Simulation summary

## Zr2MoCu (P4/mmm)
r²SCAN results
near-Fermi-level density of states (DOS, window half-width ≈ 0.2 eV): 0.860 states/eV per atom
Fermi velocity averaged over the Fermi surface: 3.781 10⁵ m/s

## tetragonal BaCuPdSb2 (#129), (100) face, 4.7 Å film
GGA-PBEsol results
remark: doubtful
near-Fermi-level density of states (DOS, window half-width ≈ 0.2 eV): 0.439 states/eV per atom

## Y2PtGa2 (C2/m), (010) surface, 6.4 Å film
r²SCAN+D3(BJ) results
near-Fermi-level density of states (DOS, window half-width ≈ 0.2 eV): 0.806 states/eV per atom

## trigonal CN3Zr4 (#164)
DFT-LDA results
near-Fermi-level density of states (DOS, window half-width ≈ 0.2 eV): 0.278 states/eV per atom

## orthorhombic Nb2Pt3 (#71), (001) face, 7.1 Å film
r²SCAN+SOC results
near-Fermi-level density of states (DOS, window half-width ≈ 0.2 eV): 1.400 states/eV per atom

## Pd3Au4 (Immm), (010) surface, 7.9 Å film
optB88-vdW results
near-Fermi-level density of states (DOS, window half-width ≈ 0.2 eV): 0.750 states/eV per atom

## Zr3GeO (Cmcm)
vdW-DF2 results
near-Fermi-level density of states (DOS, window half-width ≈ 0.2 eV): 0.400 states/eV per atom

## Hf2ZnN (R-3m), (11-20) surface, 6.4 Å film
GGA-PBEsol results
near-Fermi-level density of states (DOS, window half-width ≈ 0.2 eV): 0.679 states/eV per atom

## HfNiSi3 (Cmmm), (100) surface, 5.8 Å film
r²SCAN results
near-Fermi-level density of states (DOS, window half-width ≈ 0.2 eV): 0.461 states/eV per atom

## hexagonal Ba4CuIrZn2 (#187), (11-20) face, 4.4 Å film
r²SCAN results
remark: doubtful
near-Fermi-level density of states (DOS, window half-width ≈ 0.2 eV): 0.818 states/eV per atom

## V5Si3 (I4/mcm), (101) surface, 8.4 Å film
GGA-PBEsol results
near-Fermi-level density of states (DOS, window half-width ≈ 0.2 eV): 0.774 states/eV per atom

## tetragonal AuCa5Zn4 (#123)
HSE results
near-Fermi-level density of states (DOS, window half-width ≈ 0.2 eV): 0.570 states/eV per atom

## hexagonal AlPt5 (#189), (10-10) face, 16.6 Å film
rev-vdW-DF2 results
near-Fermi-level density of states (DOS, window half-width ≈ 0.2 eV): 1.064 states/eV per atom

## tetragonal FePdPtV (#119), (100) face, 7.5 Å film
r²SCAN results
remark: doubtful
near-Fermi-level density of states (DOS, window half-width ≈ 0.2 eV): 0.849 states/eV per atom
spin polarisation near the Fermi level: -31.70 %
maximum spin magnetic moment on a single atom: 3.299 μ_B

## CrRu2 (P63/mmc)
DFT-LDA results
near-Fermi-level density of states (DOS, window half-width ≈ 0.2 eV): 0.755 states/eV per atom

## rhombohedral Hf2Te6Ti (#148), two-dimensional structure, 2 layers
DFT-LDA results
remark: doubtful: the k-mesh, or the interpolation on it, may be too coarse
near-Fermi-level density of states (DOS, window half-width ≈ 0.2 eV): 0.415 states/eV per atom

## La2Au4Ag3, (001) film, about 7 Å thick (on the ordered crystal's own axes), with Zn for the outermost Au
r²SCAN results
near-Fermi-level density of states (DOS, window half-width ≈ 0.2 eV): 0.889 states/eV per atom

## hexagonal BaGeZn (#194), (11-20) face, 6.6 Å film
GGA-PBEsol results
near-Fermi-level density of states (DOS, window half-width ≈ 0.2 eV): 0.654 states/eV per atom

## monoclinic FeMnS3 (#11), (010) face, 4.8 Å film
DFT-LDA results
remark: doubtful
near-Fermi-level density of states (DOS, window half-width ≈ 0.2 eV): 0.566 states/eV per atom
spin polarisation near the Fermi level: -14.07 %
maximum spin magnetic moment on a single atom: 1.780 μ_B

## tetragonal Pd2SrZr (#123)
mBEEF results
near-Fermi-level density of states (DOS, window half-width ≈ 0.2 eV): 0.586 states/eV per atom
Fermi velocity averaged over the Fermi surface: 4.370 10⁵ m/s

## hexagonal Fe (#191), (11-20) face, 9.5 Å film
MGGAC results
near-Fermi-level density of states (DOS, window half-width ≈ 0.2 eV): 0.823 states/eV per atom
spin polarisation near the Fermi level: -70.45 %
maximum spin magnetic moment on a single atom: 2.888 μ_B

## orthorhombic In3Ir2TiZr2 (#38)
HSE results
near-Fermi-level density of states (DOS, window half-width ≈ 0.2 eV): 0.199 states/eV per atom

## tetragonal RuSiY (#129), (100) face, 10.4 Å film
HSE results
near-Fermi-level density of states (DOS, window half-width ≈ 0.2 eV): 0.643 states/eV per atom

## cubic CoGaGe (#216)
GGA-PBEsol results
near-Fermi-level density of states (DOS, window half-width ≈ 0.2 eV): 0.643 states/eV per atom
Fermi velocity averaged over the Fermi surface: 5.933 10⁵ m/s
Hill-averaged shear modulus GH: 44.94 GPa
polycrystalline Young's modulus (Hill): 121.8 GPa
elastic constant C11: 190.8 GPa
elastic constant C12: 114.2 GPa